Compound  Symmetry  System  Method  Result
epsilon-tricobalt nitride  -  As atom occupying a Co lattice site (As(Co)), 1 in every 18 substituted  GGA-PBEsol  density of states within about 0.4 eV of the Fermi level 1.196 states/eV per atom; spin polarisation near the Fermi level -38.43 %; net spin moment of the cell 11.04 μB; largest spin moment on one atom 1.026 μB
rhombohedral Ga2PbBr6  R3, No. 146  -  r²SCAN+D3(BJ)  calculated band gap 2.92 eV
cubic CaAg2In (110) surface  Fm-3m, No. 225  thickness t = 4.9 Å  r²SCAN+D3(BJ)-ATM  density of states within about 0.2 eV of the Fermi level 0.508 states/eV per atom
trigonal PdAu3In3Sn3 (11-20) surface  P3m1, No. 156  thickness t = 4.4 Å  HISS  density of states within about 0.2 eV of the Fermi level 0.399 states/eV per atom